Relaxed structures from a DFT study of cyclo[CH2CH2CHCHCH] adsorbed on Si-terminated ZrSi2(021) (axes c < a < b)

They can include metastable forms and reference structures, such as a clean host or a free molecule. Learned potentials proposed many of the starting structures, and made any amorphous part.

A slab (C5H7Si36Zr18), relaxed in rev-vdW-DF2 with the first 30 atoms held:
66
Lattice="9.9472 0 0 -3.7619 9.2084 0 0 0 25" pbc="T T F"
Si 2.498 0.55 6
Si 4.559 3.619 6
Si 6.621 6.689 6
Si 7.399 1.712 6.352
Si -0.487 4.781 6.352
Si 1.575 7.851 6.352
Zr 9.669 0.187 7.045
Zr 1.783 3.256 7.045
Zr 3.845 6.326 7.045
Zr 4.782 1.242 7.301
Zr 6.844 4.311 7.301
Zr -1.041 7.381 7.301
Si -0.833 2.787 7.994
Si 1.229 5.856 7.994
Si 3.291 8.926 7.994
Si 2.007 0.879 8.345
Si 4.068 3.949 8.345
Si 6.13 7.018 8.345
Si 5.917 2.707 9.291
Si -1.969 5.777 9.291
Si 0.093 8.846 9.291
Si 8.756 0.8 9.642
Si 0.871 3.869 9.642
Si 2.932 6.939 9.642
Zr 3.141 2.345 10.335
Zr 5.202 5.414 10.335
Zr -2.683 8.484 10.335
Zr 6.14 0.33 10.591
Zr 8.202 3.4 10.591
Zr 0.316 6.469 10.591
Si 0.503 1.888 11.315
Si 2.575 4.959 11.273
Si 4.632 8.02 11.271
Si 5.418 3.058 11.649
Si -2.48 6.106 11.649
Si -0.399 9.175 11.632
Si 7.256 1.824 12.583
Si -0.638 4.868 12.575
Si 1.418 7.956 12.585
Si 4.34 6.008 12.987
Si 2.271 2.947 13.069
Si -3.558 9.065 13.051
Zr 4.601 1.384 13.584
Zr 6.634 4.457 13.636
Zr -1.24 7.491 13.588
Zr -0.409 2.497 13.938
Zr 1.685 5.568 13.854
Zr 3.731 8.619 13.851
Si 1.973 0.909 14.426
Si 3.933 4.112 14.522
Si 5.937 7.109 14.541
Si 6.971 1.953 14.906
Si -0.855 5.062 14.898
Si 1.187 8.115 14.921
H 9.322 0.632 16.268
C 1.627 0.949 16.341
C 0.186 1.336 16.463
H 1.641 4.034 16.573
H 3.328 2.342 16.743
H -1.928 9.138 16.705
C 0.035 2.606 16.92
H -0.927 3.075 17.131
C 2.361 2.035 17.17
C 1.368 3.219 17.272
H 2.563 1.627 18.174
H 1.353 3.674 18.275

A slab (C5H7Si36Zr18), relaxed in rev-vdW-DF2 with the first 30 atoms held:
66
Lattice="9.9472 0 0 -3.7619 9.2084 0 0 0 25" pbc="T T F"
Si 2.498 0.55 6
Si 4.559 3.619 6
Si 6.621 6.689 6
Si 7.399 1.712 6.352
Si -0.487 4.781 6.352
Si 1.575 7.851 6.352
Zr 9.669 0.187 7.045
Zr 1.783 3.256 7.045
Zr 3.845 6.326 7.045
Zr 4.782 1.242 7.301
Zr 6.844 4.311 7.301
Zr -1.041 7.381 7.301
Si -0.833 2.787 7.994
Si 1.229 5.856 7.994
Si 3.291 8.926 7.994
Si 2.007 0.879 8.345
Si 4.068 3.949 8.345
Si 6.13 7.018 8.345
Si 5.917 2.707 9.291
Si -1.969 5.777 9.291
Si 0.093 8.846 9.291
Si 8.756 0.8 9.642
Si 0.871 3.869 9.642
Si 2.932 6.939 9.642
Zr 3.141 2.345 10.335
Zr 5.202 5.414 10.335
Zr -2.683 8.484 10.335
Zr 6.14 0.33 10.591
Zr 8.202 3.4 10.591
Zr 0.316 6.469 10.591
Si 0.51 1.885 11.27
Si 2.571 4.954 11.271
Si 4.627 8.027 11.28
Si 5.423 3.038 11.644
Si -2.487 6.125 11.649
Si -0.4 9.178 11.644
Si 7.235 1.825 12.591
Si -0.656 4.895 12.555
Si 1.409 7.96 12.591
Si 2.245 2.946 12.981
Si 4.333 6.072 13.003
Si -3.619 9.04 13.007
Zr 4.597 1.367 13.647
Zr 6.622 4.476 13.619
Zr -1.277 7.523 13.619
Zr -0.399 2.513 13.797
Zr 1.646 5.558 13.798
Zr 3.718 8.639 13.884
Si 1.891 0.971 14.407
Si 3.94 4.02 14.41
Si 5.944 7.144 14.567
Si 7.058 2.006 14.93
Si -0.871 5.039 14.879
Si 1.174 8.056 14.93
C 3.518 2.105 16.064
H 4.423 1.499 16.223
C 2.173 1.532 16.285
C 3.531 3.564 16.293
H 0.362 2.811 16.478
H 1.663 4.757 16.506
H 2.205 0.575 16.829
H 4.428 3.907 16.832
C 1.333 2.628 16.974
C 2.199 3.916 16.985
H 1.088 2.315 18.001
H 2.397 4.242 18.018

A slab (C5H7Si36Zr18), relaxed in rev-vdW-DF2 with the first 30 atoms held:
66
Lattice="9.9472 0 0 -3.7619 9.2084 0 0 0 25" pbc="T T F"
Si 2.498 0.55 6
Si 4.559 3.619 6
Si 6.621 6.689 6
Si 7.399 1.712 6.352
Si -0.487 4.781 6.352
Si 1.575 7.851 6.352
Zr 9.669 0.187 7.045
Zr 1.783 3.256 7.045
Zr 3.845 6.326 7.045
Zr 4.782 1.242 7.301
Zr 6.844 4.311 7.301
Zr -1.041 7.381 7.301
Si -0.833 2.787 7.994
Si 1.229 5.856 7.994
Si 3.291 8.926 7.994
Si 2.007 0.879 8.345
Si 4.068 3.949 8.345
Si 6.13 7.018 8.345
Si 5.917 2.707 9.291
Si -1.969 5.777 9.291
Si 0.093 8.846 9.291
Si 8.756 0.8 9.642
Si 0.871 3.869 9.642
Si 2.932 6.939 9.642
Zr 3.141 2.345 10.335
Zr 5.202 5.414 10.335
Zr -2.683 8.484 10.335
Zr 6.14 0.33 10.591
Zr 8.202 3.4 10.591
Zr 0.316 6.469 10.591
Si 0.507 1.879 11.265
Si 2.567 4.958 11.267
Si 4.637 8.026 11.267
Si 5.423 3.041 11.65
Si -2.478 6.124 11.663
Si -0.421 9.185 11.663
Si 7.236 1.822 12.595
Si -0.644 4.891 12.587
Si 1.414 7.955 12.588
Si 2.241 2.913 13.001
Si 4.345 6.017 13.023
Si -3.56 9.072 12.962
Zr 4.573 1.372 13.641
Zr 6.654 4.455 13.642
Zr -1.251 7.52 13.645
Zr 1.679 5.557 13.837
Zr -0.386 2.477 13.854
Zr 3.745 8.629 13.853
Si 3.932 4.01 14.418
Si 1.808 0.948 14.501
Si 5.993 7.19 14.511
Si 7.035 1.96 14.935
Si -0.843 5.012 14.928
Si 1.225 8.1 14.928
H 2.309 5.376 16.027
C 3.137 4.614 16.121
H 2.199 2.619 16.49
H 4.677 6.2 16.721
C 4.273 5.206 16.919
C 2.671 3.451 17.031
H 4.514 2.273 17.224
H 1.928 3.851 17.743
C 3.949 3.045 17.79
C 4.729 4.331 17.831
H 5.584 4.504 18.485
H 3.741 2.618 18.782

A slab (C5H7Si36Zr18), relaxed in rev-vdW-DF2 with the first 30 atoms held:
66
Lattice="9.9472 0 0 -3.7619 9.2084 0 0 0 25" pbc="T T F"
Si 2.498 0.55 6
Si 4.559 3.619 6
Si 6.621 6.689 6
Si 7.399 1.712 6.352
Si -0.487 4.781 6.352
Si 1.575 7.851 6.352
Zr 9.669 0.187 7.045
Zr 1.783 3.256 7.045
Zr 3.845 6.326 7.045
Zr 4.782 1.242 7.301
Zr 6.844 4.311 7.301
Zr -1.041 7.381 7.301
Si -0.833 2.787 7.994
Si 1.229 5.856 7.994
Si 3.291 8.926 7.994
Si 2.007 0.879 8.345
Si 4.068 3.949 8.345
Si 6.13 7.018 8.345
Si 5.917 2.707 9.291
Si -1.969 5.777 9.291
Si 0.093 8.846 9.291
Si 8.756 0.8 9.642
Si 0.871 3.869 9.642
Si 2.932 6.939 9.642
Zr 3.141 2.345 10.335
Zr 5.202 5.414 10.335
Zr -2.683 8.484 10.335
Zr 6.14 0.33 10.591
Zr 8.202 3.4 10.591
Zr 0.316 6.469 10.591
Si 0.505 1.889 11.267
Si 2.575 4.957 11.267
Si 4.631 8.018 11.265
Si 5.407 3.054 11.664
Si -2.483 6.116 11.663
Si -0.401 9.18 11.65
Si 7.241 1.822 12.587
Si -0.648 4.885 12.588
Si 1.412 7.961 12.594
Si 2.283 2.948 13.024
Si 4.325 6.003 12.961
Si -3.582 9.052 13.001
Zr 4.592 1.386 13.642
Zr 6.634 4.451 13.645
Zr -1.251 7.511 13.64
Zr -0.383 2.487 13.836
Zr 1.684 5.559 13.852
Zr 3.738 8.616 13.854
Si 1.869 0.94 14.418
Si 3.931 4.121 14.51
Si 5.931 7.087 14.501
Si 7.042 1.943 14.928
Si -0.837 5.03 14.928
Si 1.211 8.099 14.934
H 0.233 2.292 16.027
C 1.072 1.542 16.121
H 6.346 8.745 16.499
H 2.592 3.15 16.713
C 2.202 2.152 16.914
C 0.623 0.376 17.036
H -1.28 8.432 17.229
H -0.123 0.769 17.748
C 2.671 1.286 17.828
C -1.854 9.198 17.794
H 3.525 1.472 18.48
H -2.055 8.771 18.788

A slab (C5H7Si36Zr18), relaxed in rev-vdW-DF2 with the first 30 atoms held:
66
Lattice="9.9472 0 0 -3.7619 9.2084 0 0 0 25" pbc="T T F"
Si 2.498 0.55 6
Si 4.559 3.619 6
Si 6.621 6.689 6
Si 7.399 1.712 6.352
Si -0.487 4.781 6.352
Si 1.575 7.851 6.352
Zr 9.669 0.187 7.045
Zr 1.783 3.256 7.045
Zr 3.845 6.326 7.045
Zr 4.782 1.242 7.301
Zr 6.844 4.311 7.301
Zr -1.041 7.381 7.301
Si -0.833 2.787 7.994
Si 1.229 5.856 7.994
Si 3.291 8.926 7.994
Si 2.007 0.879 8.345
Si 4.068 3.949 8.345
Si 6.13 7.018 8.345
Si 5.917 2.707 9.291
Si -1.969 5.777 9.291
Si 0.093 8.846 9.291
Si 8.756 0.8 9.642
Si 0.871 3.869 9.642
Si 2.932 6.939 9.642
Zr 3.141 2.345 10.335
Zr 5.202 5.414 10.335
Zr -2.683 8.484 10.335
Zr 6.14 0.33 10.591
Zr 8.202 3.4 10.591
Zr 0.316 6.469 10.591
Si 0.504 1.896 11.275
Si 2.566 4.955 11.272
Si 4.619 8.022 11.277
Si 5.408 3.047 11.647
Si -2.439 6.091 11.631
Si -0.373 9.165 11.632
Si 7.232 1.821 12.624
Si -0.626 4.833 12.598
Si 1.476 7.961 12.599
Si -3.526 9.047 12.869
Si 2.263 2.927 13.053
Si 4.327 6.004 13.057
Zr 4.555 1.379 13.616
Zr 6.637 4.471 13.604
Zr -1.174 7.477 13.574
Zr -0.42 2.341 13.909
Zr 1.69 5.546 13.867
Zr 3.856 8.709 13.903
Si 1.888 0.847 14.398
Si 6.113 7.112 14.379
Si 3.894 4.062 14.578
Si -0.829 4.985 14.933
Si 1.268 8.091 14.936
Si 6.82 2.108 14.957
C 9.205 0.442 15.699
C 0.641 1.099 15.922
C 5.666 8.142 15.996
H 0.544 2.186 16.17
H 8.523 0.847 16.466
H -2.221 7.513 16.547
H 4.772 7.719 16.489
C -3.051 8.1 16.98
C 1.148 0.355 17.185
H 2.233 0.451 17.34
H 6.631 7.614 17.932
H 0.64 0.786 18.065
